Crystal, Case, Functional, Remark, Piezoelectric modulus e33 [C/m2], Piezoelectric modulus e31 [C/m2], Piezoelectric modulus e32 [C/m2], Piezoelectric modulus e15 [C/m2], Piezoelectric modulus e24 [C/m2]
"layered Al-doped Pca2₁ HfO2, Al on 6.25% of cation sites filling adjacent cation planes ⊥ b in turn, with compensating vacancies on 1.56% of O sites", "stress-free, Hf30Al2O63 cell, single domain, axis 1 the long one and 3 along the polarization as counted from fluorite", LDA, not checked against measurements, -1.65, -1.67, -1.49, -0.20, 0.75
polar Pca2₁ ZrO2 with cation-site La and anion-site F fractions of 6.25% and 3.12% respectively, "stress-free, one quasi-random Zr30La2O62F2 cell, single domain, axis 1 the long one and 3 along the polarization as counted from fluorite", GGA-PBEsol, not checked against measurements, -1.55, -1.59, -1.56, -0.25, 0.83
Pca2₁ ZrO2 with Al on 3.12% and Ta on 3.12% of the cation sites, "stress-free, one quasi-random Zr30AlTaO64 cell, single domain, axis 1 the long one and 3 along the polarization as counted from fluorite", GGA-PBEsol, not checked against measurements, -1.66, -1.95, -1.92, -0.32, 0.84
polar orthorhombic (Pca21) ZrO2 with S on 6.25% of the anion sites, "stress-free, Zr32O60S4 cell, single domain, axis 1 the long one and 3 along the polarization as counted from fluorite", HSE, not checked against measurements, -1.60, -1.61, -2.21, -0.40, 0.45